Relaxed structures from a DFT study of the reaction RuCl2(CO)3* → RuCl2(CO)2* + CO* on Al-terminated RuAl(100) precovered with 22.3 Ru per nm²

They can include metastable forms and reference structures, such as a clean host or a free molecule. Learned potentials proposed many of the starting structures, and made any amorphous part.

A slab (Al48Ru60, net moment 4.6 μB), relaxed in rev-vdW-DF2 with the first 48 atoms held:
108
Lattice="10.7907 0 0 -4.1503 9.9606 0 0 0 30" pbc="T T F"
Al 0 0 6
Al 4.15 0.83 6
Al 8.3 1.66 6
Al 1.66 2.49 6
Al 5.81 3.32 6
Al -0.83 4.15 6
Al 3.32 4.98 6
Al 7.471 5.81 6
Al 0.83 6.64 6
Al 4.98 7.471 6
Al -1.66 8.3 6
Al 2.49 9.131 6
Ru 2.075 0.415 7.496
Ru 6.225 1.245 7.496
Ru -0.415 2.075 7.496
Ru 3.735 2.905 7.496
Ru 7.886 3.735 7.496
Ru 1.245 4.565 7.496
Ru 5.395 5.395 7.496
Ru -1.245 6.225 7.496
Ru 2.905 7.056 7.496
Ru 7.055 7.886 7.496
Ru 0.415 8.716 7.496
Ru 4.565 9.546 7.496
Al 0 0 8.993
Al 4.15 0.83 8.993
Al 8.3 1.66 8.993
Al 1.66 2.49 8.993
Al 5.81 3.32 8.993
Al -0.83 4.15 8.993
Al 3.32 4.98 8.993
Al 7.471 5.81 8.993
Al 0.83 6.64 8.993
Al 4.98 7.471 8.993
Al -1.66 8.3 8.993
Al 2.49 9.131 8.993
Ru 2.075 0.415 10.489
Ru 6.225 1.245 10.489
Ru -0.415 2.075 10.489
Ru 3.735 2.905 10.489
Ru 7.886 3.735 10.489
Ru 1.245 4.565 10.489
Ru 5.395 5.395 10.489
Ru -1.245 6.225 10.489
Ru 2.905 7.056 10.489
Ru 7.055 7.886 10.489
Ru 0.415 8.716 10.489
Ru 4.565 9.546 10.489
Al 0 0 11.962
Al 4.132 0.837 11.967
Al 8.296 1.663 11.952
Al 1.657 2.485 11.984
Al 5.771 3.346 11.974
Al -0.817 4.137 11.966
Al 3.32 4.98 11.995
Al 7.457 5.824 11.966
Al 0.869 6.615 11.974
Al 4.984 7.475 11.983
Al -1.655 8.297 11.953
Al 2.508 9.124 11.966
Ru 6.196 1.276 13.443
Ru 7.846 3.75 13.442
Ru -1.205 6.211 13.443
Ru 0.444 8.684 13.443
Ru 2.063 0.388 13.488
Ru -0.435 2.054 13.487
Ru 3.702 2.912 13.54
Ru 1.264 4.537 13.539
Ru 5.377 5.423 13.539
Ru 2.938 7.049 13.539
Ru 7.076 7.907 13.487
Ru 4.577 9.572 13.486
Al 4.148 0.783 14.819
Al 8.213 1.718 14.833
Al -0.873 4.13 14.819
Al 7.513 5.83 14.819
Al -1.572 8.242 14.834
Al 2.493 9.178 14.819
Al 1.588 2.382 14.924
Al 5.759 3.354 14.926
Al 0.881 6.606 14.926
Al 5.053 7.578 14.924
Al 0 0 14.95
Al 3.32 4.981 15.008
Ru 6.107 1.216 16.496
Ru 7.866 3.857 16.497
Ru -1.227 6.103 16.497
Ru 0.536 8.746 16.497
Ru 2.303 0.159 16.575
Ru -0.739 2.186 16.573
Ru 3.567 2.615 16.596
Ru 1.042 4.298 16.595
Ru 5.598 5.664 16.596
Ru 3.075 7.346 16.596
Ru 7.379 7.775 16.575
Ru 4.339 9.802 16.573
Ru 3.32 4.98 17.53
Ru 0 0.001 17.557
Ru 5.643 3.432 17.687
Ru 0.999 6.528 17.685
Ru 1.441 2.164 17.884
Ru 5.198 7.798 17.886
Ru 4.213 0.64 18.139
Ru 8 1.86 18.102
Ru -1.03 4.13 18.14
Ru 7.67 5.827 18.14
Ru -1.359 8.099 18.104
Ru 2.433 9.323 18.14
